Computed values

r2SCAN meta-GGA predicts that Au3 N6 Ti8 (space group R3m) has a net moment of 0.00 μB per atom. r2SCAN+rVV10 predicts that As2 Ga1 In1 (space group Pna2$_{1}$) has a density of 5.52 g/cm³, an energy above competing phases of 16 meV/atom and a cohesive energy of 3.33 eV/atom. r2SCAN meta-GGA predicts that a neutral missing Mn atom in Mn1 Si5 Th3 (space group Fdd2) has a change of the net moment by a vacancy of 2.93 μB. r2SCAN meta-GGA gives a (10$\bar{1}$4)-oriented Ca3 O1 Sn1 surface (space group R$\bar{3}$m) an ionization potential of 2.07 eV. r2SCAN+rVV10 predicts that Bi1 I1 Sr2 (space group C2/c) has a net moment of 0.00 μB per atom. HSE06 hybrid DFT gives Al2 Mg2 O5 (space group C2/m) a volume of 9.4 Å³ per atom. r2SCAN meta-GGA predicts that La4 N39 Ti26 (space group P$\bar{1}$) has a net moment of 0.00 μB per atom. r2SCAN meta-GGA gives Li6 Mg1 Te4 (space group P6$_{3}$mc) a calculated band gap of 2.99 eV. HSE06 hybrid DFT predicts that K8 Mo12 O49 Zn8 (space group P1) has a calculated band gap of 4.78 eV. r2SCAN meta-GGA gives a neutral missing O atom in O3 Ru1 Sr1 (space group Pnma) a change of the net moment by a vacancy of 0.00 μB. r2SCAN meta-GGA gives Be2 Y1 (space group P6/mmm) a net moment of 0.00 μB per atom. r2SCAN meta-GGA gives ReZn5Al (space group Immm) a volume of 15.2 Å³ per atom.